First-principles data

* Ru (P6₃/mmc), cleavage through a sheet of Co on Ru sites in the (0001) plane, 1 Co per primitive in-plane unit cell (planar density 15.79 × 10¹⁴ cm⁻²), electrically neutral cell, fracture plane between layers originally 2.13 Å apart: RPBE on rescaled r2SCAN geometries (remark: the same calculation in r2SCAN missed its lab check) change in relaxed work of separation per Co atom (bulk-to-surface segregation energy, negative if embrittling) -0.24 eV, relative change in relaxed W_sep vs. the pure crystal -12.7 %